[PBEsol] Q³ α-cristobalite SiO2(101) surface (4.9 SiOH nm⁻²), band of the Si-O stretch of OH bonded to Si (mixed with the motion of the slab's own bonds; one mode per cell) at the reacting site after the step O-HfCl3* + H2Se → O-HfCl2(SeH)* + HCl (earlier: HfCl4 binds at O-H and loses Cl as HCl), 1.6 nm² per periodic cell (remark: not checked against measurements; the product may have lower forms): infrared intensity (per cell, field normal to the surface) = 43 km/mol